Crystal; Symmetry; measured; Method; Theoretical band-gap energy [eV]
BaSiS3; #62; -; HSE06; 3.29
K3Sc3PoSe5; #8; -; HSE06; 2.05
Ba8Hf6O19(O2); #1; -; HSE06; 4.85
LiAgZnGeO4; #7; -; HSE06; 2.63
CoMnS2; #122; -; HSE06; 2.32
Mo19N27; P31m; -; r²SCAN; 0.00
Ge2As2S5; #164; -; HSE06; 0.86
KBaSnNbO6; #216; -; HSE06; 4.84
MgV4O8; #44; -; HSE06; 2.11
ramsdellite MnO2; #62; MnO2 (β, P42/mnm): band gap = 0.26 eV; r2SCAN+U; 1.85
Y6O6(CN2)2Se; #164; -; DD-RSH-CAM with spin-orbit coupling; 4.03
V15N16; #187; -; r²SCAN; 0.00